{"formula": "triclinic Ba3SrCu2Se4", "sg": "P1", "xc": "r2SCAN", "energy of formation [eV/atom]": -1.84}
{"formula": "orthorhombic Nb2SeS2", "sg": "C2221", "xc": "r2SCAN+rVV10", "energy of formation [eV/atom]": -1.25}
{"formula": "hexagonal CaMn2Co5", "sg": "P63/mmc", "xc": "r2SCAN", "energy of formation [eV/atom]": 0.10}
{"formula": "ScZrMn3Co", "sg": "Amm2", "xc": "r2SCAN", "energy of formation [eV/atom]": -0.18}